K2Mg2Si2O7 (P-31m), neutral magnesium vacancy (V_{Mg}), 39-atom supercell, elemental reference states | DFT-PBEsol | ΔEf: 9.23 eV
YZnAsO (R-3m), neutral arsenic vacancy (V_{As}), 32-atom supercell, elemental reference states | MACE-MPA-0 (machine-learned potential) | ΔEf: 2.09 eV
SrPd4Si2 (P42/mnm), neutral interstitial strontium (Sr_{i}), 28-atom supercell, elemental reference states | DFT-PBEsol (remark: doubtful: the cell, or its vacuum, may be too small for this result) | ΔEf: 3.26 eV
Rb2TiBrI5 (I4mm), neutral titanium vacancy (V_{Ti}), 36-atom supercell, elemental reference states | DFT-r2SCAN (remark: doubtful: the cell's symmetry or starting geometry may have kept it from a lower structure) | ΔEf: 5.53 eV
SrRuGe3 (P63/mmc), neutral strontium vacancy (V_{Sr}), 30-atom supercell, elemental reference states | r²SCAN+SOC (remark: doubtful: it includes the strain energy of another functional's geometry) | ΔEf: 3.02 eV
Rh5Pt (P-62m), neutral rhodium vacancy (V_{Rh}) (next to 2 Pt and 10 Rh), 36-atom simulation cell, Rh-rich chemical potentials | DFT-PBEsol | ΔEf: 1.60 eV
ZrNiAuAl (P-6m2), neutral zirconium vacancy (V_{Zr}) (8-fold site), 32-atom supercell, elemental reference states | DFT-r2SCAN | ΔEf: 3.32 eV
Hf2ZrS4Te2 (P-3m1), neutral tellurium vacancy (V_{Te}), 36-atom supercell, elemental reference states | r²SCAN+D3(BJ)-ATM | ΔEf: 3.11 eV
Ba3Ga2 (P4/mbm), neutral interstitial gallium (Ga_{i}), 30-atom simulation cell, Ba-rich chemical potentials | PET-OMat-S (machine-learned potential) | ΔEf: 0.48 eV
LaPt3Sb (I4mm), neutral platinum vacancy (V_{Pt}) (9-fold site), 25-atom supercell, elemental reference states | DFT-PBEsol | ΔEf: 1.76 eV
HfNi6Sb (P4/mmm), neutral nickel vacancy (V_{Ni}) (next to 8 Ni and 4 Sb), 32-atom supercell, elemental reference states | PET-OMat-S (machine-learned potential) | ΔEf: 0.69 eV
Sr2Au3Sn4Ge (P-4m2), neutral antisite germanium on the gold sublattice (Ge_{Au}) (5-fold site), 30-atom supercell, elemental reference states | SevenNet-0 (machine-learned potential) | ΔEf: 0.64 eV
ZrZn3 (P63/mmc), neutral zinc vacancy (V_{Zn}), 24-atom simulation cell, Zn-rich chemical potentials | DFT-r2SCAN | ΔEf: 1.56 eV
VTa3NbC5 (R3m), neutral tantalum vacancy (Vac_{Ta}) (site 2 of 3), 40-atom supercell, elemental reference states | r²SCAN+D3(BJ)-ATM+SOC (remark: doubtful: it includes the strain energy of another functional's geometry) | ΔEf: 4.39 eV
MoRh4Pt4 (I4/mmm), neutral platinum vacancy (V_{Pt}), 27-atom supercell, elemental reference states | SevenNet-l3i5 (machine-learned potential) | ΔEf: 1.25 eV
MoVS2Se2 (P-6m2), neutral antisite selenium on the molybdenum sublattice (Se_{Mo}), 24-atom supercell, elemental reference states | r²SCAN+D3(BJ) | ΔEf: 5.72 eV
La2TiIr4Ge3 (P-4m2), neutral H interstitial, 30-atom cell, from the pure elements | DFT-HSE06 (remark: doubtful: it includes the strain energy of another functional's geometry) | ΔEf: -0.24 eV
BaNi2Si (P63/mmc), neutral nickel vacancy (V_{Ni}), 32-atom supercell, elemental reference states | DFT-HSE06 (remark: doubtful: it includes the strain energy of another functional's geometry) | ΔEf: 1.06 eV
Zr3AlCN (P-3m1), neutral carbon vacancy (V_{C}), 36-atom supercell, elemental reference states | N12 (remark: doubtful: it includes the strain energy of another functional's geometry) | ΔEf: 2.24 eV
IrRh5S8 (I-4m2), neutral carbon at an interstitial site (C_{i}), 28-atom supercell, elemental reference states | DFT-HSE06 (remark: doubtful: it includes the strain energy of another functional's geometry) | ΔEf: 2.01 eV
CuGaSnSe4 (I-4), neutral antisite gallium on the tin sublattice (Ga_{Sn}), 35-atom supercell, elemental reference states | PET-OMAD-S (machine-learned potential) | ΔEf: -0.40 eV
InGa6AsSb6 (P1), neutral As interstitial, 42-atom cell, from the pure elements | SOGGA (remark: doubtful: it includes the strain energy of another functional's geometry) | ΔEf: 1.63 eV
FeNi5P (P4/mmm), neutral antisite phosphorus on the nickel sublattice (P_{Ni}) (11-fold site), 28-atom supercell, elemental reference states | DFT-r2SCAN | ΔEf: 1.22 eV
cubic cadmium peroxide, neutral lithium at an interstitial site (Li_{i}), 24-atom simulation cell, Cd-rich chemical potentials | DFT-r2SCAN | ΔEf: -1.00 eV
Mg4SnSiO8 (P3m1), neutral lithium at an interstitial site (Li_{i}), 42-atom supercell, elemental reference states | MACE-MPA-0+D3(BJ) (machine-learned potential) | ΔEf: -2.01 eV
Ni4CuIn (F-43m), neutral indium vacancy (V_{In}), 24-atom supercell, elemental reference states | SCAN (remark: not the ground state; doubtful: it includes the strain energy of another functional's geometry) | ΔEf: 2.94 eV
Hg6SeTe5 (Pm), neutral tellurium vacancy (V_{Te}) (site 1 of 5), 24-atom supercell, elemental reference states | DFT-HSE06 (remark: doubtful: it includes the strain energy of another functional's geometry) | ΔEf: 1.32 eV
Ca2Ni2Zn (Immm), neutral nickel vacancy (V_{Ni}), 40-atom supercell, elemental reference states | DFT-r2SCAN | ΔEf: 0.74 eV
NbWCo6 (P-6m2), neutral cobalt vacancy (V_{Co}) (site 2 of 2), 24-atom supercell, elemental reference states | BEEF-vdW (remark: doubtful: it includes the strain energy of another functional's geometry) | ΔEf: 1.73 eV
MnIr2Co (P4/mmm), neutral cobalt vacancy (V_{Co}), 32-atom supercell, elemental reference states | DFT-r2SCAN | ΔEf: 1.68 eV
YSc2InN4 (Pmmm), neutral argon at an interstitial site (Ar_{i}), 32-atom supercell, elemental reference states | DFT-PBEsol | ΔEf: 9.22 eV
BaAuAl2Ge (I4mm), neutral germanium vacancy (V_{Ge}), 25-atom supercell, elemental reference states | DFT-r2SCAN | ΔEf: 2.06 eV